| formula | case | method | remark | result |
|---|---|---|---|---|
| an isolated pair of neutral Ga and Lu atoms | lowest electronic state found | scalar-relativistic r2SCAN | - | highest occupied orbital energy (1.4 Å apart) -3.49 eV; highest occupied orbital energy (1.5 Å apart) -4.08 eV; highest occupied orbital energy (1.6 Å apart) -4.03 eV; highest occupied orbital energy (1.8 Å apart) -3.67 eV; highest occupied orbital energy (2 Å apart) -4.20 eV; highest occupied orbital energy (2.2 Å apart) -4.33 eV |
| α-cristobalite SiO2(101) with 4.9 single silanols per nm² | band of the O-H stretch of hydrogen-bonded OH bonded to Si (the higher in wavenumber of 2 such; one mode per cell) at the reacting site after the step O-H* + Hf(MeCp)2Me(OMe) → O-Hf(MeCp)2(OMe)* + CH4, 1.6 nm² cell | r2SCAN+rVV10 | such values missed their lab check in r2SCAN+rVV10; the product may have lower forms | harmonic wavenumber 3520 cm-1; harmonic wavenumber with D in place of H 2569 cm-1 |
| polar orthorhombic (Pca21) ZrO2 with Ca on 3.12% of the cation sites and Mo on 3.12% of the cation sites | stress-free, one quasi-random Zr30CaMoO64 cell, uniform polarization reversal with oxygen crossing the cation planes, through Pbcm | PBEsol | not checked against measurements | switching barrier 130.3 meV per formula unit; energy of the reversed state relative to the start, with the dopants left in place 0.2 meV per formula unit; spontaneous polarization (half the charge switched along c) 67.3 μC/cm² |
| bare W(110) | C atom (bonded to H and 2 C, and to W of the surface; one of 2 alike) of intact adsorbed PhSH, coverage 0.88 per nm² | PBEsol ΔSCF on r2SCAN+rVV10 geometries | not checked against measurements; at best metastable, as a reacted form is lower | core-level C 1s binding-energy shift (relative to C bonded to H and 2 C in gaseous PhSH, 1.39 and 1.39 Å from its heavy neighbours, after adding the adsorbate-free surface's work function) -1.44 eV |